Computed values

* Sr8Zn2Ga intermetallic in C2/m, #12: r²SCAN bulk modulus B 17 GPa
* NbMn4Fe intermetallic in F-43m, #216: r²SCAN mean Bader atomic volume of niobium 15.0 Å^3, mean Bader atomic volume of manganese 12.7 Å^3, mean Bader atomic volume of iron 13.6 Å^3
* Os2Ge3 in Pbcn: r²SCAN shifted to the HSE06 gap theoretical absorption onset relative to the band gap 0.20 eV, direct optical absorption onset E_onset at 10 μm⁻¹ 1.90 eV, absorption coefficient at 589 nm from direct transitions 36 per μm, limiting efficiency of a 0.5-micrometre-thick solar cell based on the direct absorption spectrum 26.8 %
* Ra3(AsO4)2 in R-3m, #166: r²SCAN electron effective mass 0.35 mₑ
* potassium calcium protactinium telluride (K3Ca2PaTe6) in C2/m, #12: r²SCAN shifted to the HSE06 gap + spin-orbit coupling refractive index n (λ → ∞) 2.35, ε_∞ 5.53, refractive index at 589 nm 2.65, Δn (long-wavelength limit) 0.109, refractive-index anisotropy at 589 nm 0.212, direct optical absorption onset E_onset at 1 μm⁻¹ 2.23 eV
* Mn2AlO6 in P-31m: r²SCAN+U main component V_zz of the EFG tensor at Mn 0.83 ×10²¹ V/m², asymmetry parameter of the electric field gradient at Mn 0.00, Mn NQCC (absolute value) 6.62 MHz, highest-frequency Mn NQR line 1.99 MHz, main component V_zz of the EFG tensor at Al 0.06 ×10²¹ V/m², asymmetry parameter of the electric field gradient at Al 0.00
* Sc2Zr2N3 in C2/m: r²SCAN G 116 GPa, Young's modulus 285 GPa, Poisson coefficient 0.23, mass density 5.51 g/cm3, modulus of hydrostatic compression 177 GPa, universal anisotropy index (5G_V/G_R + K_V/K_R − 6) 0.21
* barium iridium phosphide (BaIr8P4) in I4/m, #87: r²SCAN minimum Ir–P interatomic distance 2.22 angstrom, minimum Ba–P interatomic distance 3.44 angstrom